formula & space group & case & theory & result \\
\hline
Cu2InSiS4 & I-42m, no. 121 & lattice parameters set to AuCu2SiS4 values & PBEsol & density of states within about 0.2 eV of the Fermi level 0.239 states/eV per atom \\
PtRuO4 & Cmmm, no. 65 & +2.4% (001) biaxial strain & AM05 & density of states within about 0.2 eV of the Fermi level 0.637 states/eV per atom; energy relative to the unstrained cell 13.15 meV/atom; mean in-plane stress, positive in tension 8.502 GPa \\